Calculated properties

Compound; Symmetry; System; Functional; Remark; Surface energy per unit area [J/m2]
La2RuPd (110) surface; Fm-3m, No. 225; 12.6 Å thick layer; PET-OMat-S (machine-learned potential); -; 0.74
RuFeIr4 (110) surface; Pmmm, No. 47; 8.7 Å thick layer; PBEsol; -; 2.66
Nb6Mn7; R-3m; (10-11) surface, 4.1 Å film; r2SCAN; -; 2.99
YZn2Ga (10-10) surface; P6_3/mmc, No. 194; 11.1 Å thick layer; HSE06; doubtful: it includes the strain energy of another functional's geometry; 1.32
RbMgAgTe2 (100) surface; I-4m2, No. 119; 13.4 Å thick layer; LDA; doubtful: it includes the strain energy of another functional's geometry; 0.37
Sc6Se5S (010) surface; C2/m, No. 12; 17.1 Å thick layer; r2SCAN-L; doubtful: it includes the strain energy of another functional's geometry; 0.81
Nb4W3Mo2 (10-10) surface; P-3m1, No. 164; 15.6 Å thick layer; HSE12s; doubtful: it includes the strain energy of another functional's geometry; 3.42
CsKAgSb (110) surface; Ama2, No. 40; 5.1 Å thick layer; r2SCAN+D3(BJ); -; 0.42
Rb2O (dirubidium oxide); R-3m, No. 166; (11-20) surface plane, 4.2 Å thick layer; PBEsol; doubtful: the cells may differ in a second way, such as a distortion that only some of them made, so their differences needn't come from the stated change; 0.14
Ti2GaSi3 (010) surface; Amm2, No. 38; 3.6 Å thick layer; PBEsol; -; 2.19
Hf3Au2CuAl3; P-62m; (10-10) surface, 17.5 Å film; PBEsol; -; 2.02
ordered Hg0.2Zn0.8S0.4Te0.6 (11-20) surface; R3m, No. 160; 8.3 Å thick layer; r2SCAN; -; 0.14
Sc3AgIn2; P-3m1; (10-10) surface, 4.3 Å film; PBEsol; -; 1.33
ordered Cd0.25Zn0.75S0.5Se0.5 (010) surface; Cm, No. 8; 4.0 Å thick layer; HSE06; -; 0.29
Y4RuIr2 (0001) surface; R-3m, No. 166; 15.5 Å thick layer; PBEsol; -; 0.93
Cu3Si (tricopper silicide); P6_3/mmc, No. 194; (0001) surface plane, 6.1 Å thick layer; r2SCAN; -; 1.28